First-principles data

compound; symmetry; system; functional; remark; result
Nb2Re2Se5Te3; P3m1; on the lattice of Pt2Re2Se5Te3; GAM; doubtful; maximum local spin moment 0.468 μB
Nb5B6; Cmmm; -1.6% equibiaxial strain in (100); PBEsol; -; atomic volume 10.4 Å^3/atom
HgSnZnSe3; P3m1; -; PET-OMat-S (machine-learned potential); -; atomic volume 23.8 Å^3/atom
C16H11BrO; P21/c; at 3 GPa; r2SCAN+D3(BJ)-ATM; -; computed lowest direct band-gap energy E_dir 1.844 eV
FeRh2Ga3; P4/mmm; -; HSE06; -; ΔHf -0.48 eV per atom
HgMgTe2; P3m1; -; PET-OMat-S (machine-learned potential); -; "Hill-averaged shear modulus GH 12.63 GPa; isotropic Young's modulus in the Voigt–Reuss–Hill (VRH) scheme 33.71 GPa; elastic modulus C11 52.78 GPa; elastic modulus C12 29.16 GPa; elastic modulus C13 20.44 GPa; elastic modulus C33 59.06 GPa"
Cu2CrCl6; R3; -; vdW-DF2; -; magnetic moment 0.22 μB per atom
Ba2NiF6; P-3m1; -; r2SCAN; -; ΔHf -3.56 eV per atom
C10H10Ru; Pnma; under +1.5% shear between [100] and [001]; optB88-vdW; -; conduction-band effective mass 1.36 mₑ
Ir8Si; I4/mmm; fixed Ni8Si cell; PBEsol+SOC; -; N(E) within ~0.2 eV of EF 0.705 states/eV per atom
Rb3K2HgSb2; R-3m; -; PET-OMAD-S (machine-learned potential); -; lowest optical phonon frequency at Γ (imaginary shown as negative) 32.05 cm-1
HfZr6In; Amm2; under uniaxial strain of +1.6% in the [001] direction, other dimensions fixed; r2SCAN; -; "N(E) within ~0.4 eV of EF 1.172 states/eV per atom; energy difference ΔE with respect to the unstrained lattice 3.006 meV atom⁻¹; uniaxial normal stress (compression negative) 2.525 GPa"
Ge2Sn2STe3; P4mm; -; PBEsol; -; ΔHf -0.19 eV per atom
CrNi2S4; P-1; -; HSE06; "not the ground state; doubtful: it includes the strain energy of another functional's geometry"; ΔHf -0.57 eV per atom
GaAl7N2As6; Pm; -; LAK; -; N(E) within ~0.4 eV of EF 0.068 states/eV per atom
Ta3In2S6; R32; -; HSE06; doubtful: it relaxed to a cell whose proportions differ from the given one's by over 8%; computed electronic band gap 0.00 eV
Pt4Au3Sn; I4/mmm; -; LDA (VWN); -; N(E) within ~0.2 eV of EF 0.383 states/eV per atom
beta-Hf; -; -; LDA+SOC; doubtful: the cell is unstable against strain in DFT; "elastic modulus C11 86.54 GPa; elastic modulus C12 121.9 GPa; elastic modulus C44 46.11 GPa"
Pd5Ag2S; I4mm; -; r2SCAN; without LO-TO splitting; highest Γ-point phonon frequency 341 cm-1
Mg2Hg4SSe5; P3m1; -; PET-MAD-S 1.6+D3(BJ) (machine-learned potential); -; "elastic modulus C44 12.81 GPa; Poisson's ratio (Hill) 0.366; longitudinal acoustic velocity (polycrystalline average) 3.290 km s⁻¹; speed of sound (shear waves, polycrystal) 1.510 km s⁻¹; elastic Debye temperature θD 167.7 K"
BaPbMnO4; I4mm; -; r2SCAN; doubtful: the gap is so narrow that the bands may be inverted; harmonic mean of the directional hole effective masses 0.794 mₑ
Co4PtPd3; R3m; -; LDA; -; "N(E) within ~0.2 eV of EF 1.045 states/eV per atom; spin polarization ratio near the Fermi energy -54.07 %; maximum local spin moment 1.788 μB"
KHS; Pmm2; -; PET-OMAD-S+D3(BJ) (machine-learned potential); -; atomic volume 18.9 Å^3/atom
W3ZrS7Te; P3m1; +1.6% equibiaxial strain in (0001); LAK; -; N(E) within ~0.4 eV of EF 0.177 states/eV per atom
Ga2Al5P7; R3m; -; PBEsol; -; conduction-band effective mass 0.34 mₑ
Ta11Mn; Cmmm; -; MACE-MPA-0 (machine-learned potential); -; lowest optical phonon frequency at Γ (imaginary shown as negative) 78.88 cm-1
W3VS6Se2; P3m1; -; rVV10; -; "volumetric mass density 6.897 g/cm3; average nearest-neighbor distance 2.447 Å; lattice parameter along the a axis 3.247 Å; unit-cell edge length c 25.12 Å; mean distance between the vanadium site and the 6 closest atoms 2.440 Å"
MnIr3; I4/mmm; two-up, one-down spin sequence; v2-sregTM; -; "N(E) within ~0.4 eV of EF 0.865 states/eV per atom; spin polarization ratio near the Fermi energy 5.69 %; maximum local spin moment 2.897 μB"
Mn7Ga2O6; C2/m; -; r2SCAN+rVV10; -; "N(E) within ~0.4 eV of EF 0.360 states/eV per atom; spin polarization ratio near the Fermi energy 39.27 %; maximum local spin moment 3.950 μB"
Zr4GaB; P4/mcc; at p = 10 GPa; AM05; -; N(E) within ~0.4 eV of EF 0.994 states/eV per atom
Ga2SnTe; I-42d; [100] axis strained uniaxially by +3%; PBEsol; -; "energy difference ΔE with respect to the unstrained lattice 3.450 meV atom⁻¹; uniaxial normal stress (compression negative) 1.327 GPa"
MgSn4Se5; R-3m; -; PBEsol; -; atomic volume 25.3 Å^3/atom